Q: What does DFT-r2SCAN give for a free-standing 0.95 nm diameter [2-1-10] nanowire of MoP [P-6m2] (16 atoms per repeat, as Mo8P8) (remark: not checked against measurements; magnetic here, unlike the bulk, perhaps spuriously)?
A: The energy per atom relative to the bulk crystal at 0 K is 0.956 eV atom⁻¹ and the surface excess energy based on nominal area at 0 K is 2.53 J/m2.